Simulation summary

## YTaO4 in I-4m2, ε_biax = +2.4% in the (001) plane, all other strains zero
r2SCAN results
average in-plane stress (tensile positive): 9.428 GPa

## Y3Ge6N11 in P4bm, ε_biax = +1.5% in the (001) plane, all other strains zero
PBEsol results
average in-plane stress (tensile positive): 3.164 GPa

## Co2PtPd in P4mm, under biaxial strain of -2.4% in the (110) plane
EAM (force field) results
average in-plane stress (tensile positive): -5.344 GPa

## ordered W0.75Mo0.25O3 in Pmm2, under biaxial strain of +1.6% in the (001) plane
PBEsol results
average in-plane stress (tensile positive): 7.092 GPa

## Ge2Ga2Te5 in P-3m1, +2.4% biaxial strain in the (0001) plane, other dimensions held
r2SCAN+rVV10 results
average in-plane stress (tensile positive): 2.402 GPa

## HfSnSi2O8 in I-4m2, ε_biax = +3% in the (110) plane, all other strains zero
PBE results
average in-plane stress (tensile positive): 12.60 GPa

## ordered Ge0.625Si0.375 in P3m1, ε_biax = +3% in the (0001) plane, all other strains zero
PBE results
average in-plane stress (tensile positive): 4.712 GPa

## monoclinic HfO2, under biaxial strain of -1.5% in the (001) plane
PBEsol results
average in-plane stress (tensile positive): -6.625 GPa

## NbZr3O8 in P-4m2, under biaxial strain of -2% in the (001) plane
PBEsol results
average in-plane stress (tensile positive): -12.33 GPa

## rhombohedral RbGeI3 in R3m, +3% biaxial strain in the (10-10) plane
vdW-DF-cx results
average in-plane stress (tensile positive): 0.694 GPa

## GeSi2N4 in P21/m, -1.5% biaxial strain in the (001) plane
PBEsol results
average in-plane stress (tensile positive): -6.530 GPa

## ZnGeN2 in P3m1, under biaxial strain of +0.8% in the (10-10) plane
revPBE+D3(BJ) results
average in-plane stress (tensile positive): 2.324 GPa